Formula  Symmetry  Case  Theory  Remark  Result  observed
trigonal TiCrS2 (10-10) surface  P-3m1, no. 164  d_slab = 5.9 Å  DFT (PBE)  -  work function φ 4.47 eV  -
hexagonal WSi2  P6222  In substituting for Si, 1 in 18  DFT (PBE)  -  unit-cell parameter a 4.672 Å; cell length c 6.654 Å; ⟨d⟩ from the doped site to its 10 NNs 2.730 Å; per-atom volume change ΔV/V0 2.624 %  -
orthorhombic SnGe7  Pmm2, no. 25  neutral vacant Sn site, calculated in a cell of 32 atoms  DFT (PBE)  -  density of electronic states g(E) within roughly 0.4 eV on either side of the Fermi level 0.232 states/eV per atom  -
In2GaAlO6  R3  Zn substituting for Al, 1 in 4  DFT (PBE)  -  cell spin magnetic moment 0.999 μ_B; highest spin moment of any atom 0.074 μ_B  -
rhombohedral GST-124  R3m, no. 160  -  HSE06 hybrid DFT  doubtful: the step to a band edge, which was taken from another method's bands, may not hold here  computed VBM–CBM gap 0.35 eV  -
tetragonal FeCo4 (110) surface  I4/mmm, no. 139  d_slab = 3.5 Å  DFT (PBE)  -  work function φ 4.52 eV  -
K2S  Fm-3m  As substituting for S, 1 in 8  DFT (PBE)  -  cell spin magnetic moment 1 μ_B; highest spin moment of any atom 0.264 μ_B  -
orthorhombic Hf3CN2  Immm, no. 71  -  DFT (PBEsol)  -  density of electronic states g(E) within roughly 0.4 eV on either side of the Fermi level 0.254 states/eV per atom  -
monoclinic SnSi7C8  Pm, no. 6  neutral H interstitial defect, calculated in a cell of 32 atoms  DFT (PBE)  -  maximum displacement of a host atom from its unrelaxed position 0.192 Å  -
2H-tin(IV) sulfide  P-3m1, no. 164  ultrathin sheet, 1 ML  HSE03  -  VBM depth below vacuum 7.23 eV  SnS2 (P-3m1): ionisation energy 6.44 eV (single crystal, 300 K, slight surface contamination, possible band bending, XPS)
IrSi2  -  (111) slab, around 10 angstroms thick, outermost silicon swapped out for aluminum  WC+SOC  -  density of electronic states g(E) within roughly 0.2 eV on either side of the Fermi level 0.456 states/eV per atom  -
orthorhombic GeSiO4  Pmmm, no. 47  neutral vacant O site (next to 1 Ge and 2 Si), 36-atom cell, μi = μi(pure element)  PBE+D3  doubtful: it includes the strain energy of another functional's geometry  formation energy 4.37 eV  -